Calculated properties

α-cristobalite SiO2(101) with 4.9 single silanols per nm², C atom (in C13H17Hf; bonded to 3 H and C; one of 2 alike) of the adsorbed product of the step O-H* + Hf(MeCp)2Me(OMe) → O-Hf(MeCp)2Me* + MeOH, coverage 0.61 per nm² by r2SCAN ΔSCF on r2SCAN+rVV10 geometries (remark: not checked against measurements; the product may have lower forms) -> core-level C 1s binding-energy shift (relative to C bonded to 3 H and C in gaseous Hf(MeCp)2Me(OMe)) -0.27 eV, initial-state part of the C 1s shift (relative to C bonded to 3 H and C in gaseous Hf(MeCp)2Me(OMe)) 0.45 eV, final-state (screening) part of the C 1s shift (relative to C bonded to 3 H and C in gaseous Hf(MeCp)2Me(OMe)) -0.72 eV